Q: What does DFT-PBEsol give for cubic Ni3Si [Pm-3m, cubic] (at 3 GPa)?
A: The average v_F is 1.678 10⁵ m/s, the intraband plasma frequency ω_p (isotropic average) is 1.867 eV and the direction-averaged ρλ is 23.99 10⁻¹⁶ Ω m².

Task: estimate the DFT-r2SCAN result for cubic WRe [Pm-3m, cubic] (remark: doubtful).
Answer: average v_F 6.445 10⁵ m/s

Q: What does DFT (LDA) give for cubic LaIn3 [Pm-3m, cubic] (remark: doubtful)?
A: The average v_F is 6.667 10⁵ m/s.

Q: What does DFT-r2SCAN give for CsCl-type CoAl (remark: doubtful)?
A: The average v_F is 3.261 10⁵ m/s.